At the LDA level, ordered Mg0.5Zn0.5Te (P-4m2) (+1.5% equibiaxial strain in (100), other strain components zero) shows a calculated band gap E_g of 1.41 eV.

According to r2SCAN+D3(BJ), ordered AuBr0.5I0.5 (P4_2cm) has a calculated band gap E_g of 1.61 eV.

According to MN15, KInO2 (P6_3/mmc) has a calculated band gap E_g of 5.27 eV.

According to HSE06, AgZn3 (I4/mmm) (in the PdZn3 lattice) has a calculated band gap E_g of 0.00 eV. As measured, unstrained Ag0.25Zn0.75 (alloy, P63/mmc) has a band gap of 0 eV (a metal, no gap).

According to r2SCAN, MgSnBi2 (I-42d) (on the lattice of MgSnSb2) has a calculated band gap E_g of 0.00 eV.

At the evGW0@r2SCAN level, SrCaAuSb (F-43m) (+1.5% [100] uniaxial strain, lateral dimensions fixed) shows a calculated band gap E_g of 0.77 eV.

According to r2SCAN+D3(BJ)-ATM, ordered NaCl0.75Br0.25 (Pm-3m) has a calculated band gap E_g of 5.75 eV.

According to HSE06, NaN3 (R-3m) has a calculated band gap E_g of 5.46 eV.

According to LAK, NiAl4 (R-3m) has a calculated band gap E_g of 0.00 eV.

According to r2SCAN+D3(BJ), Hf4RhIn (P4/mmm) has a calculated band gap E_g of 0.00 eV.

At the HSE06 level, Tl2ZrCl4IBr (Cm) (+3% (001) biaxial strain) shows a calculated band gap E_g of 3.45 eV.

According to HSE12s+SOC, CaSc2Pt3 (P4/mmm) has a calculated band gap E_g of 0.00 eV.

At the HSE06 level, PdIn2 (I4/mcm) (+0.8% biaxial strain in the (100) plane) shows a calculated band gap E_g of 0.00 eV.

According to HSE06+D3(BJ), InAl2SeS2 (C2/m) has a calculated band gap E_g of 2.06 eV.

At the DSH level, FeC4O4 (Ibam) shows a calculated band gap E_g of 5.02 eV.

According to vdW-DF3-opt2, Ta3In3Al2 (P-62m) has a calculated band gap E_g of 0.00 eV.